When the reaction Ru(EtCp)2* → Ru(EtCp)* + (EtCp)* on Ru(10-15) is calculated with optB88-vdW//rev-vdW-DF2 (remark: this method puts whole depositions too far uphill), the reaction energy E_rxn, non-interacting separate adsorbates is -2.44 eV.
We ran r2SCAN meta-GGA on an In atom (neighbours O at 2.10, 2.13, 2.14, 2.28 and 2.37 Å; H at 1.91 Å; nearest metal Ga at 3.04 Å; 1.91 Å from the defect) at an O vacancy holding one H (charge -1; as H on metal; the missing O was bonded to 3 In and 1 Zn; nearest metals In at 2.2 Å, In at 2.2 Å, Zn at 2.3 Å, In at 2.3 Å and Ga at 3.2 Å) in a-In–Ga–Zn–O with cation ratio In:Ga:Zn = 4:2:3 (remark: not checked against measurements; a learned potential made the glass; it may ionize in a larger cell; metals trap two of the electrons, and in HSE06 such forms are almost never as stable as charge +1; without the cell's charged background, about 0.2 eV higher per unit of positive charge; with the core hole its sign may differ) and found that its initial-state ΔBE(In 1s) vs. the In mean in the defect-free film is 0.34 eV and its In 1s binding energy shift in the initial-state approximation, relative to the same atom without the defect is 0.30 eV.
When F adatom on a freestanding 2H-WS2 monolayer is calculated with HSE06 hybrid DFT (remark: not checked against measurements), the binding energy of the free neutral atom to the sheet (positive if bound) is 0.96 eV.
We ran LAK on r2SCAN geometries on a Zn atom (bonded to 4 O; 3.51 Å from the defect) at an O vacancy holding two H (charge 0; as two H on metals; the missing O was bonded to 4 In; nearest metals In at 2.3 Å, In at 2.6 Å, In at 2.6 Å, In at 2.8 Å and Zn at 3.0 Å) in amorphous oxide of In and Zn in the atomic ratio 1:2 (remark: such values missed their lab check; a learned potential made the glass) and found that its ⁶⁷Zn quadrupole coupling constant (C_Q) is 33.0 MHz.
When an O atom (bonded to 3 Ga; 3.54 Å from the defect) at an O vacancy (charge 0; the missing O was bonded to 2 Ga and 2 Zn; nearest metals Ga at 1.5 Å, Ga at 1.7 Å, Zn at 2.5 Å, Zn at 2.6 Å and Ga at 3.3 Å) in amorphous Ga-Zn oxide (Ga:Zn = 5:1) is calculated with r2SCAN meta-GGA (remark: such values missed their lab check; a learned potential made the glass), the C_Q(¹⁷O) is 5.14 MHz and the EFG asymmetry parameter η is 0.22.
We ran optB88-vdW//rev-vdW-DF2 on the reaction Co(acac)2(g) + 2/3 Si3H8(g) → CoSi2(s) + 3 C2H2(g) + 4 CO(g) + 20/3 H2(g) (acac: acetylacetonate) (remark: this method missed its lab check, putting depositions too far uphill) and found that its reaction energy (electronic) is 11.26 eV, its thermodynamic driving force as ΔG of reaction at 200 °C, each gas at 1 bar is 1.85 eV, its thermodynamic driving force as ΔG of reaction at 300 °C, each gas at 1 bar is 0.21 eV and its thermodynamic driving force as ΔG of reaction at 400 °C, each gas at 1 bar is -1.45 eV.
We ran B2GP-PLYP-D3(BJ)//ωB97X-D3(BJ) on the gas-phase dissociative electron attachment e⁻ + nPrCHO → CH3CH2CHCHO⁻ + H (parent molecule: butanal) (remark: not checked against measurements) and found that its 0 K thermochemical threshold energy is 2.09 eV.
We ran DFT (PBEsol) on the band of the antisymmetric Mo-Cl stretch of Cl bonded to Mo (the lower in wavenumber of 2 such; one mode per cell) at the reacting site before the step O-MoCl4* + H2O + H2O → O-MoCl3(OH)* + HCl + H2O (earlier: MoCl5 binds at O-H and loses Cl as HCl) on alpha-cristobalite SiO2 (101) surface carrying 4.9 × 10¹⁴ single silanols/cm² (in-plane cell area of 1.6 nm²) (remark: such values missed their lab check in r2SCAN+rVV10; less sure, as it couples to atoms that were held) and found that its harmonic frequency ω is 384 1/cm.
We ran r2SCAN-D4//ωB97X-D3(BJ) on the electron-attachment-induced cleavage of vapor-phase CClBrI2 into neutral CClI2 and the atomic bromine anion (remark: not checked against measurements) and found that its 0 K thermochemical threshold energy is -1.31 eV.
We ran HSE06-D3(BJ)//r2SCAN+rVV10 on the reaction Zr(hfac)4* → Zr(hfac)4(g) at the added Zr atom (originally bonded to 6 F) on β-ZrF4(100) with one added ZrF4 unit (surface area of 1.54 nm² per cell) (remark: not checked against measurements; a state may be metastable; crowded by its periodic images) and found that its ΔE_des of the etch product is 1.36 eV.
We ran PBE0-D3(BJ)/SMD//B3LYP-D4 with no outer waters on [Ag(H2O)5]⁺(aq) + C2H7NO(aq) ⇌ [Ag(C2H7NO)(H2O)]⁺(aq) + 4 H2O (ligand, in any protonation state: ethanolamine) (remark: the same calculation in ωB97M-V/SMD missed its lab check; the method's mean absolute error on like measurements is 8.8 log units; a structure keeps a stray imaginary mode) and found that its log K for binding at 25 °C is 9.4.
We ran r2SCAN with HSE06 band edges on Bi on In's site in ZnInGaO4 (R3m) (in the growth that favours it most, with chemical potentials relative to the elements of 0 eV for Bi and -1.43 eV for In) (remark: not checked against measurements) and found that its formation energy in the +2 charge state with the Fermi level at the valence band maximum is -2.34 eV, its formation energy in the +1 charge state with the Fermi level at the valence band maximum is -0.92 eV, its formation energy in the 0 charge state with the Fermi level at the valence band maximum is 0.70 eV and its midgap formation energy is 0.59 eV.
We ran ωB97M-V//ωB97X-D3(BJ) on gaseous Al(nPr)Cl2 (name: dichloro(propyl)aluminium) and found that its C 2p character of the vertically ionized orbital is 55 %, its Cl 3p character of the vertically ionized orbital is 22 %, its H 1s character of the vertically ionized orbital is 12 %, its Al 3s character of the vertically ionized orbital is 4 % and its r_rms of the orbital vacated on vertical ionisation is 2.0 Å.
We ran r2SCAN meta-GGA on an O atom (bonded to 2 In and 1 Ga at 1.86 to 2.14 Å) (the higher in coupling of 2 such) in amorphous oxide of In and Ga in the atomic ratio 2:1 (pristine, quenched model 2) (remark: such values missed their lab check; a learned potential made the glass) and found that its C_Q(¹⁷O) is 5.76 MHz and its EFG asymmetry parameter η is 0.39.
When the ligand transfer F* + SOCl2 → Cl* + SOFCl, which hands Cl to a top Hf atom (originally bonded to 6 F) on HfF4(100) facet (surface area of 1.52 nm² per cell) is calculated with r2SCAN+rVV10 (remark: not checked against measurements), the adsorption energy before reaction (negative if bound) is -1.20 eV, the energy change of reaction, separated reactants to products after desorption is 0.19 eV, the energy of the adsorbed products relative to the separated reactants, before desorption is -0.32 eV and the desorption energy of the product molecule is 0.50 eV.
We ran scalar-relativistic r2SCAN on an isolated pair of neutral Ca and Zr atoms (lowest electronic state found, positive if the Zr end is positive) and found that its dipole moment at R = 0.6 Å is 1.61 D, its dipole moment at R = 0.7 Å is 2.85 D, its dipole moment at R = 0.8 Å is 1.98 D, its dipole moment at R = 0.9 Å is 1.17 D, its dipole moment at R = 1 Å is 0.08 D and its dipole moment at R = 1.1 Å is 0.19 D.